VYbO$_{4}$ (I4$_{1}$/amd, no. 141) was studied in HLE17 (remark: doubtful), where its reciprocal of the direction-averaged inverse hole effective mass equals 4.882 m_0.
W$_{4}$SeTe$_{7}$ (P3m1, no. 156) was studied in LDA, where its reciprocal of the direction-averaged inverse hole effective mass equals 1.368 m_0.
C6H22Br4N2Sn (P-1) (at 4 GPa) was studied in r2SCAN+D3(BJ), where its reciprocal of the direction-averaged inverse hole effective mass equals 2.151 m_0.
Within rSCAN, In$_{2}$Sc$_{3}$YN$_{6}$ (Amm2, no. 38) (-3.6% (001) biaxial strain, out-of-plane dimension fixed) is found to have a reciprocal of the direction-averaged inverse hole effective mass of 0.701 m_0, an E$_{strained}$ − E$_{unstrained}$ of 52.47 meV/atom and a mean biaxial stress (tension positive) of -20.57 GPa.
ZnHgMgTe$_{3}$ (Imm2, no. 44) was studied in LDA, where its reciprocal of the direction-averaged inverse hole effective mass equals 0.191 m_0.
InBiS$_{3}$ (R3m, no. 160) was studied in WC, where its reciprocal of the direction-averaged inverse hole effective mass equals 0.811 m_0.
SnGe3O8 (C2/m) (+2% uniaxial strain along [100]) was studied in r2SCAN, where its reciprocal of the direction-averaged inverse hole effective mass equals 1.428 m_0, its E$_{strained}$ − E$_{unstrained}$ equals 2.093 meV/atom and its tension-positive uniaxial stress equals 3.583 GPa.
Zn$_{3}$Mg$_{4}$O$_{7}$ (R-3m, no. 166) (-3% (0001) biaxial strain, out-of-plane dimension fixed) was studied in r2SCAN, where its reciprocal of the direction-averaged inverse hole effective mass equals 1.214 m_0, its E$_{strained}$ − E$_{unstrained}$ equals 25.65 meV/atom and its mean biaxial stress (tension positive) equals -15.20 GPa.